{"formula": "amorphous In-Ga-Zn oxide (In:Ga:Zn = 3:2:1)", "case": "In atom (bonded to 6 O; 2.32 Å from the defect) at an O vacancy (charge 0; the missing O was bonded to 2 In and 2 Ga; nearest metals In at 1.9 Å, Ga at 2.2 Å, In at 2.3 Å, Ga at 2.4 Å and In at 2.9 Å)", "xc": "LAK on r²SCAN geometries", "remark": "such values missed their lab check, which had only other elements; a learned potential made the glass", "¹¹⁵In quadrupolar coupling constant C_Q [MHz]": 163}
{"formula": "amorphous In-Ga oxide (In:Ga = 1:1)", "case": "In atom (bonded to 6 O at 2.11 to 2.25 Å), defect-free, quenched sample 1", "xc": "HSE06 on r²SCAN geometries", "remark": "such values missed their lab check, which had only other elements; a learned potential made the glass", "¹¹⁵In quadrupolar coupling constant C_Q [MHz]": -151}
{"formula": "In-Ga-Zn oxide (amorphous, 5:1:3 metal atomic ratio)", "case": "In atom (bonded to 6 O; 2.89 Å from the defect) at interstitial H (charge -1; as a hydroxyl; nearest metals Zn at 2.5 Å, Zn at 2.6 Å, Zn at 2.6 Å, In at 2.9 Å and In at 2.9 Å)", "xc": "HSE06 on r²SCAN geometries", "remark": "such values missed their lab check, which had only other elements; a learned potential made the glass; metals trap two of the electrons, and in HSE06 such forms are almost never as stable as charge +1; includes a lasting rearrangement of the glass", "¹¹⁵In quadrupolar coupling constant C_Q [MHz]": 145}
{"formula": "amorphous InGaZnO4 with a low mass density of 5.53 g cm⁻³", "case": "In atom (bonded to 5 O; 3.17 Å from the defect) at interstitial H (charge -1; as H on metal; nearest metals Zn at 1.6 Å, Ga at 2.0 Å, Zn at 3.0 Å, Zn at 3.1 Å and In at 3.2 Å)", "xc": "LAK on r²SCAN geometries", "remark": "such values missed their lab check, which had only other elements; a learned potential made the glass; usually not the lowest form at this charge", "¹¹⁵In quadrupolar coupling constant C_Q [MHz]": 161}
{"formula": "amorphous InZnO_x (In/Zn = 1/1)", "case": "In atom (bonded to 5 O at 2.04 to 2.28 Å), melt-quench model no. 3, without defects", "xc": "r2SCAN meta-GGA", "remark": "such values missed their lab check, which had only other elements; a learned potential made the glass", "¹¹⁵In quadrupolar coupling constant C_Q [MHz]": -383, "asymmetry ηQ of the quadrupole coupling tensor": 0.66}
{"formula": "amorphous In-Ga-Zn oxide (In:Ga:Zn = 1:1:2)", "case": "In atom (bonded to 5 O; 3.83 Å from the defect) at an O vacancy holding two H (charge +2; as one H on metal and a hydroxyl; the missing O was bonded to 3 In and 1 Zn; nearest metals Zn at 1.9 Å, In at 2.0 Å, In at 2.3 Å, In at 2.9 Å and Zn at 3.7 Å)", "xc": "HSE06 on r²SCAN geometries", "remark": "such values missed their lab check, which had only other elements; a learned potential made the glass", "¹¹⁵In quadrupolar coupling constant C_Q [MHz]": 188}
{"formula": "In2O3 (amorphous)", "case": "In atom (bonded to 6 O at 2.11 to 2.31 Å) (the 3rd highest in coupling of 3 such), melt-quench model no. 3, without defects", "xc": "r²SCAN with semicore states", "remark": "such values missed their lab check, which had only other elements; a learned potential made the glass", "¹¹⁵In quadrupolar coupling constant C_Q [MHz]": -129}
{"formula": "In-Ga-Zn oxide (amorphous, 2:1:1 metal atomic ratio)", "case": "In atom (bonded to 6 O; 3.83 Å from the defect) at an O vacancy (charge +2; the missing O was bonded to 1 In, 1 Ga and 2 Zn; nearest metals Zn at 1.9 Å, Ga at 2.0 Å, In at 2.0 Å, Zn at 2.7 Å and Zn at 3.7 Å)", "xc": "HSE06 on r²SCAN geometries", "remark": "such values missed their lab check, which had only other elements; a learned potential made the glass; includes a lasting rearrangement of the glass", "¹¹⁵In quadrupolar coupling constant C_Q [MHz]": 179}
{"formula": "In-Ga-Zn oxide (amorphous, 3:1:2 metal atomic ratio)", "case": "In atom (bonded to 5 O; 2.42 Å from the defect) at an O vacancy (charge +2; the missing O was bonded to 3 In and 1 Zn; nearest metals In at 2.4 Å, In at 2.4 Å, In at 2.4 Å, Zn at 2.9 Å and In at 3.2 Å)", "xc": "r2SCAN meta-GGA", "remark": "such values missed their lab check, which had only other elements; a learned potential made the glass", "¹¹⁵In quadrupolar coupling constant C_Q [MHz]": 253, "asymmetry ηQ of the quadrupole coupling tensor": 0.68}
{"formula": "amorphous In-Ga-Zn oxide (In:Ga:Zn = 3:1:1)", "case": "In atom (neighbours O at 2.10, 2.13, 2.15, 2.17 and 2.44 Å; nearest metal Zn at 2.90 Å; 2.28 Å from the defect) at an O vacancy (charge +2; the missing O was bonded to 4 In; nearest metals In at 2.3 Å, In at 2.4 Å, In at 2.5 Å, In at 2.6 Å and In at 3.6 Å)", "xc": "r2SCAN meta-GGA", "remark": "such values missed their lab check, which had only other elements; a learned potential made the glass", "¹¹⁵In quadrupolar coupling constant C_Q [MHz]": -216, "asymmetry ηQ of the quadrupole coupling tensor": 0.41}
{"formula": "In-Ga-Zn oxide (amorphous, 10:1:1 metal atomic ratio)", "case": "In atom (bonded to 7 O; to 5 O without the defect; 3.96 Å from the defect) at an O vacancy holding two H (charge 0; as two H on metals; the missing O was bonded to 3 In and 1 Zn; nearest metals In at 2.1 Å, In at 2.2 Å, Zn at 2.3 Å, In at 3.1 Å and In at 3.2 Å)", "xc": "HSE06 on r²SCAN geometries", "remark": "such values missed their lab check, which had only other elements; a learned potential made the glass; the sign means little, as η is near 1", "¹¹⁵In quadrupolar coupling constant C_Q [MHz]": -187}
{"formula": "amorphous InGaO_x (In/Ga = 2/1)", "case": "In atom (bonded to 6 O; to 7 O without the defect; 3.93 Å from the defect) at interstitial H (charge +1; as a hydroxyl; nearest metals Ga at 2.5 Å, Ga at 2.6 Å, Ga at 2.6 Å, In at 2.8 Å and In at 2.9 Å)", "xc": "HSE06 on r²SCAN geometries", "remark": "such values missed their lab check, which had only other elements; a learned potential made the glass", "¹¹⁵In quadrupolar coupling constant C_Q [MHz]": -154}
{"formula": "In-Ga-Zn oxide (amorphous, 4:1:1 metal atomic ratio)", "case": "In atom (bonded to 5 O at 2.10 to 2.23 Å), melt-quench model no. 3, without defects", "xc": "HSE06 on r²SCAN geometries", "remark": "such values missed their lab check, which had only other elements; a learned potential made the glass", "¹¹⁵In quadrupolar coupling constant C_Q [MHz]": 307}
{"formula": "amorphous InZnO_x (In/Zn = 2/1)", "case": "In atom (bonded to 5 O at 2.05 to 2.20 Å), melt-quench model no. 1, without defects", "xc": "r2SCAN meta-GGA", "remark": "such values missed their lab check, which had only other elements; a learned potential made the glass", "¹¹⁵In quadrupolar coupling constant C_Q [MHz]": -212, "asymmetry ηQ of the quadrupole coupling tensor": 0.37}
{"formula": "In-Ga-Zn oxide (amorphous, 5:1:6 metal atomic ratio)", "case": "In atom (bonded to 6 O at 2.07 to 2.35 Å), melt-quench model no. 2, without defects", "xc": "r2SCAN meta-GGA", "remark": "such values missed their lab check, which had only other elements; a learned potential made the glass", "¹¹⁵In quadrupolar coupling constant C_Q [MHz]": -218, "asymmetry ηQ of the quadrupole coupling tensor": 0.86}
{"formula": "amorphous In-Ga-Zn oxide (In:Ga:Zn = 4:2:3)", "case": "In atom (bonded to 5 O; to 6 O without the defect; 2.54 Å from the defect) at an O vacancy (charge 0; the missing O was bonded to 3 In and 1 Zn; nearest metals In at 1.8 Å, Zn at 1.8 Å, In at 2.5 Å, In at 3.1 Å and Zn at 3.6 Å)", "xc": "HSE06 on r²SCAN geometries", "remark": "such values missed their lab check, which had only other elements; a learned potential made the glass", "¹¹⁵In quadrupolar coupling constant C_Q [MHz]": -167}
{"formula": "amorphous InZnO_x (In/Zn = 1/3)", "case": "In atom (bonded to 5 O at 2.07 to 2.22 Å), melt-quench model no. 1, without defects", "xc": "r²SCAN with semicore states", "remark": "such values missed their lab check, which had only other elements; a learned potential made the glass", "¹¹⁵In quadrupolar coupling constant C_Q [MHz]": -170}
{"formula": "In-Ga-Zn oxide (amorphous, 1:2:1 metal atomic ratio)", "case": "In atom (bonded to 6 O; 3.40 Å from the defect) at an O vacancy holding two H (charge +2; as one H on metal and a hydroxyl; the missing O was bonded to 1 In, 2 Ga and 1 Zn; nearest metals Ga at 1.7 Å, Ga at 2.2 Å, In at 2.4 Å, Zn at 2.5 Å and Zn at 3.6 Å)", "xc": "HSE06 on r²SCAN geometries", "remark": "such values missed their lab check, which had only other elements; a learned potential made the glass", "¹¹⁵In quadrupolar coupling constant C_Q [MHz]": -256}
{"formula": "amorphous InZnO_x (In/Zn = 5/1)", "case": "In atom (bonded to 6 O; 3.79 Å from the defect) at an O vacancy holding two H (charge 0; as two H on metals; the missing O was bonded to 3 In; nearest metals In at 2.0 Å, In at 2.1 Å, In at 2.3 Å, In at 2.8 Å and In at 3.3 Å)", "xc": "r2SCAN meta-GGA", "remark": "such values missed their lab check, which had only other elements; a learned potential made the glass", "¹¹⁵In quadrupolar coupling constant C_Q [MHz]": 210, "asymmetry ηQ of the quadrupole coupling tensor": 0.87}